DFT results

HSE06 on r2SCAN geometries predicts that an O atom (bonded to 1 In, 1 Ga and 1 Zn; to 2 In, 1 Ga and 1 Zn without the defect; 2.65 Å from the defect) at an O vacancy holding two H (charge +2; as one H on metal and a hydroxyl; the missing O was bonded to 4 In; nearest metals In at 2.2 Å, In at 2.2 Å, In at 2.5 Å, Zn at 3.0 Å and In at 3.1 Å) in amorphous In-Ga-Zn oxide (In:Ga:Zn = 2:1:3) (remark: such values missed their lab check; a learned potential made the glass; includes a lasting rearrangement of the glass) has a ¹⁷O quadrupole coupling constant (C_Q) of 4.75 MHz. HSE06 on r2SCAN geometries gives an O atom (neighbours Zn at 1.97 Å (which has 4 O), In at 2.09 Å (4 O), In at 2.16 Å (6 O), Zn at 2.23 Å (4 O); 2.84 Å from the defect) at an O vacancy (charge 0; the missing O was bonded to 3 In; nearest metals In at 2.0 Å, In at 2.3 Å, In at 2.6 Å, Zn at 3.2 Å and Zn at 3.3 Å) in amorphous In-Zn mixed oxide with a molar In-to-Zn ratio of 1:1 (remark: such values missed their lab check; a learned potential made the glass; it may ionize in a larger cell) a ¹⁷O quadrupole coupling constant (C_Q) of 3.19 MHz and an electric field gradient asymmetry parameter of 0.67.